{"compound": "Mo5Ge3 (molybdenum germanide)", "space_group": "I4/mcm, no. 140", "system": "face: (1 1 0), rich: Ge", "method": "r2SCAN", "surface formation energy of the most stable termination of the (110) facet at the upper limit of the germanium chemical potential [J/m2]": 1.31, "work function Φ of the lowest-energy (110) surface termination at the Ge-rich limit [eV]": 4.77}